DFT results

C-substituted perovskite BaZrO₃ (1 C on Zr sites per 8 formula units), stress-free, space group R3m, pseudocubic axes a ≤ b ≤ c / PBEsol on r²SCAN+rVV10 geometries (remark: not checked against measurements; its symmetry isn't settled) / average Born effective charge of C along the a axis: 2.56 e / mean Born effective charge Z*bb of C: 2.56 e / mean Born effective charge Z*cc of C: 2.56 e / average Born effective charge of O along the a axis: -2.67 e / mean Born effective charge Z*bb of O: -2.67 e / mean Born effective charge Z*cc of O: -2.67 e